Simulation summary

- BiSb3SeTe5 in R3m, -1.5% uniaxial strain along [1-100]: PBE+D3(BJ) strain-induced change in total energy 1.149 meV/atom, uniaxial stress (+ tensile, − compressive) -0.786 GPa
- wurtzite aluminum nitride, +1% biaxial strain in the (0001) plane: MEAM (force field) strain-induced change in total energy 2.256 meV/atom, average in-plane normal stress (+ tensile, − compressive) 3.380 GPa
- Hg2SSe in P3m1, +2% uniaxial strain along [0001], other dimensions held: Stillinger-Weber (force field) strain-induced change in total energy 3.052 meV/atom, uniaxial stress (+ tensile, − compressive) 1.825 GPa
- Ni2Co3Fe2 in I4mm, +3.6% uniaxial strain along [110]: PET-OMat-S (machine-learned potential) strain-induced change in total energy 3.390 meV/atom, uniaxial stress (+ tensile, − compressive) 2.946 GPa